{"formula": "reaction Ru(CH2CHCHCH2)(PhEt)* + O* → Ru(PhEt)* + CH2CHCHCH2O* on Ru(10-11)", "case": "PhEt: ethylbenzene", "xc": "harmonic transition-state theory on optB88-vdW//rev-vdW-DF2", "remark": "the same calculation in rev-vdW-DF2 missed its lab check on barriers; an adsorbate's ring lies on the surface, and has nearly left its metal; the barrier may be far too high, as the path may not begin at the reactant's lowest pose; an earlier saddle may be higher", "log10 of the forward rate constant in s⁻¹ at 200 °C, per site at unit coverages": -8.7, "log10 of the forward rate constant in s⁻¹ at 300 °C, per site at unit coverages": -4.8, "log10 of the forward rate constant in s⁻¹ at 400 °C, per site at unit coverages": -2.0}
{"formula": "diamond cubic Si", "sg": "Fd-3m", "case": "Ge on Si's site next to Zn on Si's site, net spin 1 μB at charge -1 and 0 μB at charge -2", "xc": "r2SCAN", "remark": "such barriers missed their lab check, and real ones can be far lower", "classical e⁻ capture barrier (CCD curve crossing, q_initial = -1) [eV]": 0.09, "Marcus activation energy for electron capture by the defect in charge state -1 [eV]": 0.21, "Eb (Marcus), hole capture, q = -2 [eV]": 0.70}
{"formula": "aminated monoclinic HfO2(001), with 3.8 bridging NH2 and 3.8 bridging OH per nm²", "case": "As atom (bonded to 3 H, and to Hf of the surface) of intact adsorbed AsH3, coverage 0.95 per nm²", "xc": "r²SCAN on r²SCAN+rVV10 geometries", "remark": "the surface is metastable, as it has a lower form", "net Bader charge of the arsenic atom in the ground state [e]": 0.72, "Bader charge of As with the core hole (hole charge included) [e]": 0.57, "Bader electrons gained by the adsorbate upon core-hole creation (overestimates the charge transfer)": 0.19}
{"formula": "amorphous gallium-zinc oxide (1:5 Ga:Zn)", "case": "O atom (neighbours Ga at 1.82 Å (which has 4 O), Zn at 1.99 Å (4 O), Zn at 2.07 Å (4 O), Zn at 2.10 Å (4 O)), defect-free, quenched sample 5, 1 eV broadening, energy scale calibrated to ZnO's measured peak", "xc": "LAK with a full core hole on r²SCAN geometries", "remark": "not checked against measurements; a learned potential made the glass", "O K-edge XANES peak height (absolute cross section, peak 1 of 3) [Mb]": 1.40, "maximum cross-section σ_max of O K-edge absorption peak 2 of 3 [Mb]": 0.79, "photoabsorption cross-section σ at the 3rd of 3 O K-edge peaks [Mb]": 0.44}
{"formula": "InGaZnO4", "case": "recoiling O atom, layered, Ga/Zn-ordered structure, axes b < a < c, bonded to 1 Ga and 3 In, 182-atom cell at 0 K, kicked about 3° off [010], 43° from pointing at a bonded neighbour, on a line that passes 0.2 Å from the O atom 3.3 Å ahead", "xc": "r²SCAN molecular dynamics", "remark": "may be off, as a trajectory didn't conserve energy well", "highest kinetic energy reached by any atom except the primary knock-on atom after a recoil of 15.7 eV [eV]": 1.0}
{"formula": "reaction Ni(iPr-dad)2(g) + 1/2 Si2Cl6(g) + 3/2 H2(g) → NiSi(s) + 2 CH3C(CH2)NH2(g) + 2 CH2CNH(g) + 3 C2H4(g) + 3 HCl(g)", "case": "iPr-dad: 1,4-diisopropyl-1,4-diazabutadiene", "xc": "r²SCAN+rVV10//rev-vdW-DF2", "remark": "this method missed its lab check, putting depositions too far uphill", "ΔE_elec of reaction [eV]": 8.12, "ΔG_rxn (200 °C, each gas at 1 bar) [eV]": 1.64, "ΔG_rxn (300 °C, each gas at 1 bar) [eV]": 0.40, "ΔG_rxn (400 °C, each gas at 1 bar) [eV]": -0.81}
{"formula": "zincblende Si0.5Ge0.5", "case": "Mn substitutional on Si (Mn_Si), an ordered alloy, charge 0, spin 3/2, about C3v symmetry, nucleus: Si with 4 Ge at 2.40 Å, 7.84 Å from the atom with the most spin, mean of 6 alike", "xc": "r²SCAN on HSE06 geometries", "remark": "may be spin-contaminated; sensitive to the k-mesh", "atomic spin population (Voronoi partitioning) [electrons]": -0.012}
{"formula": "Ru(CO)5 adsorbed on the CH3CH(CH2)CH3-precovered Al-terminated RuAl(100) surface (3.1 CH3CH(CH2)CH3/nm²)", "case": "1.61 nm² cell", "xc": "rev-vdW-DF2", "net QTAIM charge on the adsorbate [e]": -3.95, "ΔΦ_ads [eV]": 0.51, "harmonic ν_max of the adsorbate [1/cm]": 2031}
{"formula": "elementary step Co(CH2CHCH2)(CO)3* → Co(CO)3* + CH2CHCH2* on CoSi2(110) with mixed Co/Si termination", "xc": "harmonic transition-state theory on r²SCAN+rVV10//rev-vdW-DF2", "remark": "the same calculation in rev-vdW-DF2 missed its lab check on barriers; an adsorbed state has a lower form, perhaps behind a barrier; the path may rise further; only an estimate, as no saddle converged; further bonds break past the saddle", "log10 kf(200 °C) in s⁻¹": 10.8, "log10 kf(300 °C) in s⁻¹": 11.0, "log10 kf(400 °C) in s⁻¹": 11.2}
{"formula": "β-Si3N4", "case": "Os substitutional on Si (Os_Si), charge -1, spin 1/2, about Cs symmetry, nucleus: Si with 4 N at 1.67 to 1.73 Å, 3.15 Å from the atom with the most spin", "xc": "DD-PBE0 on HSE06 geometries", "atomic spin population (Voronoi partitioning) [electrons]": 0.007}
{"formula": "amorphous gallium-zinc oxide (1:2 Ga:Zn)", "case": "O atom (bonded to 2 Ga and 1 Zn; 3.43 Å from the defect) at interstitial H (charge -1; as a hydroxyl; nearest metals Zn at 2.4 Å, Zn at 2.6 Å, Zn at 2.6 Å, Zn at 2.6 Å and Zn at 2.7 Å)", "xc": "r2SCAN", "remark": "such values missed their lab check; a learned potential made the glass; metals trap two of the electrons, and in HSE06 such forms are almost never as stable as charge +1; includes a lasting rearrangement of the glass", "¹⁷O quadrupolar coupling constant C_Q [MHz]": 4.79, "EFG asymmetry parameter η": 0.67}
{"formula": "hydroxylated (001) surface of anatase TiO2, bearing 4.7 terminal OH groups per square nanometre", "case": "reaction O-H* + SiCl4 → O-SiCl3* + HCl (first ligand exchange), 1.28 nm² cell", "xc": "ωB97M-V//r²SCAN+rVV10", "remark": "not checked against measurements", "energy of the separated products relative to the separated reactants, at the best site found [eV]": -0.61}
{"formula": "SiH2CH3* on Si-terminated Mo3Si(110) precovered with 8.9 Si*/nm²", "case": "1.35 nm² cell", "xc": "rev-vdW-DF2", "remark": "this method missed its lab check on clean surfaces", "ΔE_form with CH4, SiH4 and H2 gases as the energy reference [eV]": -0.62, "change in adsorption energy relative to the clean surface (positive = weaker binding) [eV]": 0.46}
{"formula": "bare Cu2O(111)", "case": "reaction ZnEt2 → ZnEt* + Et* (dissociative adsorption), 1.24 nm² cell", "xc": "transition-state theory on RPBE//r²SCAN+rVV10", "remark": "r2SCAN+rVV10 missed its lab check on barriers; the reference surface relaxed to a lower form", "log10 of the rate constant (s⁻¹) for reaction from the adsorbed state at 100 °C": 7.3, "log10 of the rate constant (s⁻¹) for reaction from the adsorbed state at 200 °C": 8.7, "log10 of the rate constant (s⁻¹) for reaction from the adsorbed state at 300 °C": 9.6, "log10 of the rate constant (s⁻¹) for reaction from the adsorbed state at 400 °C": 10.2}
{"formula": "ligand substitution in aqueous medium ([Zr(OH)4(H2O)2] + C4H6O4 ⇄ [Zr(C4H4O4)(OH)2(H2O)2] + 2 H2O)", "case": "ligand, in any protonation state: succinate", "xc": "ωB97M-V/C-PCM//B3LYP-D4 with no outer waters", "remark": "not checked against measurements, and ωB97M-V/SMD's mean absolute error on binding constants is 9.3 log units", "logarithm of the equilibrium constant (log_10 K) at 25 °C": 5.6}
{"formula": "Al3Ti", "sg": "I4/mmm, no. 139", "case": "Ar trapped at a vacancy of Ti, Ar next to 12 Al, including the vacancy's formation, Ar taken from Ar gas, removed Ti referred to the pure element", "xc": "r²SCAN+rVV10 on rescaled r²SCAN geometries", "remark": "not checked against measurements", "solution energy E_sol excluding zero-point energy [eV]": 7.62, "dissolution energy with r2SCAN zero-point correction [eV]": 7.66}